Simulation summary

crystal; case; functional; remark; result
CH adsorbed on Mo(110); supercell area of 1.12 nm²; r2SCAN+rVV10//rev-vdW-DF2; -; "mean formation energy per adsorbate at 0.9 per nm², against CH4(g) and H2(g) 0.16 eV; mean formation energy per adsorbate at 3.6 per nm², against CH4(g) and H2(g) 0.08 eV; mean formation energy per adsorbate at 5.3 per nm², against CH4(g) and H2(g) 0.33 eV; mean formation energy per adsorbate at 7.1 per nm², against CH4(g) and H2(g) 0.43 eV; mean formation energy per adsorbate at 8.9 per nm², against CH4(g) and H2(g) 0.58 eV; mean formation energy per adsorbate at 10.7 per nm², against CH4(g) and H2(g) 0.72 eV"
adlayer of TiCp on Si-terminated C49-TiSi2(021) (axes a < c < b); supercell area of 1.36 nm²; r2SCAN+rVV10//rev-vdW-DF2; "not checked against measurements; at best metastable in rev-vdW-DF2; may be too high, as it was run without spin"; average formation energy per adsorbate at a coverage of 4.4 nm⁻², relative to bulk Ti and gas-phase CH4 and H2 4.56 eV